Calculated properties

With r2SCAN+SOC, we obtain for the Au(Ag) defect in orthorhombic LaRhAgGa2 (Cmme) (1 in every 6 substituted) a density of states within about 0.4 eV of the Fermi energy of 0.494 states/eV per atom.

Calculations on orthorhombic Ti2Ni3Si4 (Cmce) with HSE yield a density of states within about 0.4 eV of the Fermi energy of 0.319 states/eV per atom.

With optPBE-vdW, we obtain for the V(W)⁰ defect in tetragonal ZrTa2WC4 (I-4m2) (32-atom host supercell) a density of states within about 0.4 eV of the Fermi energy of 0.318 states/eV per atom.

With r2SCAN+SOC, we obtain for a neutral Ba vacancy (next to 12 Ag and 6 Au) in Ba2Au5Ag5 (Pmmm) (24-atom cell) a density of states within about 0.4 eV of the Fermi energy of 0.311 states/eV per atom.

With vdW-DF3-opt1, we obtain for tetragonal MgPt6Ga (P4/mmm) a density of states within about 0.4 eV of the Fermi energy of 0.668 states/eV per atom.

With GGA-PBEsol, we obtain for the V(Ga)⁰ defect (next to 2 Ag, 8 Ga and 2 Sn) in tetragonal AgGa6Sn (P4/mmm) (32-atom host supercell) a density of states within about 0.4 eV of the Fermi energy of 0.421 states/eV per atom.

With r²SCAN, we obtain for Ge substituting for As (site 2 of 3) in La2AgCu3As4 (C222) (1 in 12) a density of states within about 0.4 eV of the Fermi energy of 0.184 states/eV per atom.

With optB86b-vdW, we obtain for the V(Hf)⁰ defect (site 6 of 6) in monoclinic Hf6TiC5N2 (Cm) (42-atom host supercell) a density of states within about 0.4 eV of the Fermi energy of 0.185 states/eV per atom.

With HSE, we obtain for orthorhombic Nb12Al3Sn (Pmmm) a density of states within about 0.4 eV of the Fermi energy of 0.910 states/eV per atom.

Calculations on cubic ZrFeCo4 (F-43m) with DFT-LDA yield a density of states within about 0.4 eV of the Fermi energy of 1.333 states/eV per atom, a spin polarization ratio near the Fermi energy of -58.67 % and a largest local spin magnetic moment μ_spin of 2.814 μB.

With HSE, we obtain for monoclinic ZrTi3Co4Ge4 (Cm) a density of states within about 0.4 eV of the Fermi energy of 0.446 states/eV per atom and a mixing enthalpy with respect to P63mc TiCoGe and P63mc ZrCoGe of -2.033 meV/atom.

Calculations on a neutral Ag vacancy (6-fold site) in Ag7In6 (R-3m) (26-atom cell) with r2SCAN+SOC (remark: doubtful) yield a density of states within about 0.4 eV of the Fermi energy of 0.357 states/eV per atom.

Calculations on Ga substituting for Ge (site 2 of 3) in ZrMn6Ge6 (P6/mmm) (5.56% Ga) with AM05 yield a density of states within about 0.4 eV of the Fermi energy of 0.618 states/eV per atom, a spin polarization ratio near the Fermi energy of 12.38 %, a total magnetization of the cell of 34.01 μB and a largest local spin magnetic moment μ_spin of 1.964 μB.

With HSE12s, we obtain for the V(In)⁰ defect in B1 InAs (32-atom host supercell) a density of states within about 0.4 eV of the Fermi energy of 0.492 states/eV per atom.

Calculations on NbAuAl (P63/mmc) with WC yield a density of states within about 0.4 eV of the Fermi energy of 0.721 states/eV per atom.

With r²SCAN, we obtain for a neutral N vacancy (site 3 of 8) in Ta2W5MoN8 (P1) (32-atom cell) a density of states within about 0.4 eV of the Fermi energy of 0.372 states/eV per atom.

With r²SCAN, we obtain for the Au(Cu)⁰ defect (next to 4 Au and 8 Cu) in orthorhombic AuCu3 (Pmmm) (32-atom host supercell) a density of states within about 0.4 eV of the Fermi energy of 0.280 states/eV per atom.

With r²SCAN, we obtain for the Hf(Ni) defect in cubic NiSi2 (Fm-3m) (1 in every 8 substituted) a density of states within about 0.4 eV of the Fermi energy of 0.355 states/eV per atom.

With HSE, we obtain for a neutral Pt vacancy in Y5Pt2Ag (I4/mcm) (32-atom cell) a density of states within about 0.4 eV of the Fermi energy of 0.853 states/eV per atom.

With r²SCAN, we obtain for V substituting for Nb (6-fold site) in CaNb3O6 (Immm) (1 in 12) (remark: doubtful: the cells may be in different spin or electronic states, so their differences needn't come from the stated change) a density of states within about 0.4 eV of the Fermi energy of 0.200 states/eV per atom.

Calculations on the Pt(Ru) defect in rhombohedral BaRuIn3 (R-3m) (1 in every 7 substituted) with r²SCAN yield a density of states within about 0.4 eV of the Fermi energy of 0.507 states/eV per atom.

Calculations on Lu substituting for Y in Y3Pt2Au3 (P31m) (1 in 9) with GGA-PBEsol yield a density of states within about 0.4 eV of the Fermi energy of 0.554 states/eV per atom.

Calculations on Hf2TiRu4Al (Pmmm) with HSE yield a density of states within about 0.4 eV of the Fermi energy of 0.257 states/eV per atom, a GH of 119.8 GPa, a VRH Young's modulus of 304.8 GPa, a highest Γ-point phonon frequency of the simulation cell of 313.0 cm⁻¹, an isotropic Poisson ratio (VRH) of 0.272 and a longitudinal wave speed cL in a polycrystal of 5.806 km/s.

Calculations on a neutral Pt interstitial in Pt2AgTe3 (P-3m1) (36-atom cell) with r2SCAN+SOC (remark: doubtful: the average over energy may be far from the value at the Fermi level itself, and can even change the other way) yield a density of states within about 0.4 eV of the Fermi energy of 0.284 states/eV per atom.

With r²SCAN, we obtain for tetragonal CrPd14Ga (P4/mmm) a density of states within about 0.4 eV of the Fermi energy of 1.181 states/eV per atom, a spin polarization ratio near the Fermi energy of 21.71 % and a largest local spin magnetic moment μ_spin of 3.406 μB.

With r²SCAN, we obtain for the Sc(Pt)⁰ defect in tetragonal BaSc2Pt2 (I4/mmm) (25-atom host supercell) a density of states within about 0.4 eV of the Fermi energy of 0.910 states/eV per atom.

With GGA-PBEsol, we obtain for the V(C)⁰ defect (site 2 of 3) in trigonal HfZrCN (P3m1) (36-atom host supercell) a density of states within about 0.4 eV of the Fermi energy of 0.252 states/eV per atom.

Calculations on the Pb(Sn) defect (site 5 of 7) in monoclinic Ni6Sn7Bi (Pm) (1 in every 14 substituted) with r²SCAN yield a density of states within about 0.4 eV of the Fermi energy of 0.427 states/eV per atom.

Calculations on the Rh(Co) defect in L12 VCo3 (1 in every 24 substituted) with r²SCAN yield a density of states within about 0.4 eV of the Fermi energy of 0.793 states/eV per atom.

With HISS, we obtain for tetragonal Y2NiZn7 (P-4m2) a density of states within about 0.4 eV of the Fermi energy of 0.455 states/eV per atom.

With GGA-PBEsol, we obtain for orthorhombic Sc3InBi2O4 (Amm2) a density of states within about 0.4 eV of the Fermi energy of 0.155 states/eV per atom, a GH of 27.69 GPa, a VRH Young's modulus of 73.33 GPa, a highest Γ-point phonon frequency of the simulation cell of 666.9 cm⁻¹, an isotropic Poisson ratio (VRH) of 0.324 and a longitudinal wave speed cL in a polycrystal of 3.912 km/s.

Calculations on the V(Te)⁰ defect (next to 2 Ti and 1 Zr) in monoclinic ordered Zr0.5Ti0.5Te2 (P2/m) (24-atom host supercell) with optB88-vdW yield a density of states within about 0.4 eV of the Fermi energy of 0.517 states/eV per atom.